Simulation summary

According to LAK on r²SCAN geometries, an In atom (bonded to 5 O; 3.81 Å from the defect) at an O vacancy (charge +2; the missing O was bonded to 3 In; nearest metals In at 1.9 Å, In at 2.2 Å, In at 2.6 Å, In at 3.5 Å and In at 3.7 Å) in amorphous multicomponent oxide with In, Ga and Zn cations in a mole ratio of 10:1:1 (remark: such values missed their lab check, which had only other elements; a learned potential made the glass; the structure isn't a minimum in HSE06; includes a lasting rearrangement of the glass; the sign means little, as η is near 1) has a nuclear quadrupole interaction constant C_Q(¹¹⁵In) of -201 MHz.

According to r²SCAN+rVV10, an F atom (bonded to 3 Mo of the surface) of the adsorbed product of the step WF5* → WF4* + F* (earlier: WF6 dissociates at its bond to F) on bare Mo(110) (coverage 0.89 per nm²) (remark: the product may have lower forms) has a minimum F–Mo bond distance to the substrate of 2.13 Å, a F-Mo bond length to surface (max) of 2.30 Å and a height along the surface normal, measured from the adsorbate-free slab's topmost heavy atom of 1.5 Å.

According to r²SCAN, an O atom (bonded to 1 In and 2 Zn; 3.38 Å from the defect) at interstitial H (charge -1; as a hydroxyl; nearest metals Zn at 2.5 Å, Zn at 2.5 Å, Zn at 2.5 Å, Ga at 3.2 Å and Ga at 3.2 Å) in amorphous multicomponent oxide with In, Ga and Zn cations in a mole ratio of 1:2:1 (remark: not checked against measurements; a learned potential made the glass; metals trap two of the electrons, and in HSE06 such forms are almost never as stable as charge +1; includes a lasting rearrangement of the glass; without the cell's charged background, about 0.2 eV higher per unit of positive charge; with the core hole its sign may differ) has an O 1s XPS binding energy shift (initial-state approximation) referenced to the mean of all O sites in the defect-free film of -0.85 eV and an initial-state ΔBE(O 1s) vs. the same atom without the defect of -0.12 eV.

At the LAK on r²SCAN geometries level, an O atom (bonded to 2 In, 1 Ga and 1 Zn at 1.92 to 2.27 Å) in InGaZnO4 in a low-density amorphous state at 5.53 g/cm³ (sample 5, generated by quenching, no defect introduced) (remark: such values missed their lab check; a learned potential made the glass; the sign means little, as η is near 1) shows a ¹⁷O quadrupole coupling constant (C_Q) of -1.69 MHz.

In experiments on In2Ag (I4/mcm), a = 6.883, c = 5.615 Å (CuAl2 type). At the GGA-PBEsol level, φ-In2Ag shows an a-axis length of 6.8361 Å and a lattice parameter c of 5.5828 Å.

According to r²SCAN-D4/SMD//B3LYP-D4, HF2⁻ attack on Si(SiH3)2(OH)-H (a cluster representing silicon) with Si–H cleavage in water (3 additional explicit water molecules, 1 M etchant, associative mechanism) (remark: this method missed its lab check) has an effective activation Gibbs energy at 25 °C (maximum rise above the lowest preceding minimum, reactants included) of 47.4 kJ mol⁻¹ and a decadic logarithm of the Eyring–Polanyi rate per bond in s⁻¹ at 25 °C with etchant at 1 mol dm⁻³ of 4.5.

According to harmonic transition-state theory on r²SCAN+rVV10//rev-vdW-DF2, c-[C(C(C)(CH3))CCC(CH2)CHCH]* + O* → c-[C(C(C)(CH3))CCC(CH)CHCH]* + OH* on Ru(0001) (remark: the same calculation in rev-vdW-DF2 missed its lab check on barriers) has a log10 of the forward rate coefficient in s⁻¹ per surface site at 200 °C, for unit coverages of the reactants of -4.8, a log10 of the forward rate coefficient in s⁻¹ per surface site at 300 °C, for unit coverages of the reactants of -1.7, a log10 of the forward rate coefficient in s⁻¹ per surface site at 400 °C, for unit coverages of the reactants of 0.6 and a log10(k_rev/s⁻¹) at 300 °C, per site at unit coverages of 7.8.

At the scalar-relativistic PBE0 level, an isolated pair of neutral Ti and Cr atoms (lowest electronic state found, relative to the separate atoms) (remark: not checked against measurements) shows an interaction energy ΔE_int at 1.1 Å of 30.45 eV, an interaction energy ΔE_int at 1.2 Å of 16.86 eV, an interaction energy ΔE_int at 1.3 Å of 8.765 eV, an interaction energy ΔE_int at 1.4 Å of 4.121 eV, an interaction energy ΔE_int at 1.5 Å of 1.863 eV and an interaction energy ΔE_int at 1.6 Å of 0.702 eV.

According to HSE, a Si dangling bond (backed by three C) near the interface of SiO2 on 4H-SiC(1-100) (0.4 Å into the 4H-SiC from interface 2) (remark: one site in one model; a nearby site is lower; a lower state of another sort isn't counted; this method failed its lab check) has a defect level (+1/0) above E_V of 4H-SiC of 2.41 eV, an E_CBM − ε(+1/0) in 4H-SiC of 0.73 eV, a thermodynamic transition level ε(+1/0) relative to the valence band maximum of amorphous SiO2 of 4.91 eV, a conduction band minimum of amorphous SiO2 minus the (+1/0) charge transition level of 2.57 eV, a defect level (0/-1) above E_V of 4H-SiC of 2.87 eV and an E_CBM − ε(0/-1) in 4H-SiC of 0.27 eV.

According to r²SCAN+rVV10//rev-vdW-DF2, the reaction CH2CCCH* → CH2CC* + CH* on Rh(211) (remark: the same calculation in rev-vdW-DF2 missed its lab check; the slab's lower magnetic state isn't used) has an activation energy (E_a) relative to the adsorbed reactant state of 1.18 eV.

At the r²SCAN+rVV10 level, InMe2Cl adsorbed on α-cristobalite SiO2(101) with 4.9 single silanols per nm² (coverage 0.61 × 10¹⁴ cm⁻², molecular state) shows a substrate deformation energy E_def,sub of 0.31 eV, an E_def(adsorbate) of 0.13 eV, an interaction energy of the deformed adsorbate and surface of -1.69 eV and a ΔE_c,nl on adsorption (nonlocal dispersion term) of -0.29 eV.

At the ωB97M-V/SMD//B3LYP-D4 level, the second transition state in the aqueous cleavage of the B-O bond of B(OH)2-OSi(OH)3 (a cluster model of borosilicate glass) by acid hydrolysis with H3O⁺ (1 further explicit water, etchant at 1 mol/L, associative path; at this point: H transfer) shows a Wiberg bond index of the B–O bond to the leaving group of 0.64, a central B atomic charge (IAO) of 0.93 e and a partial charge on the leaving oxygen from intrinsic atomic orbital analysis of -0.82 e.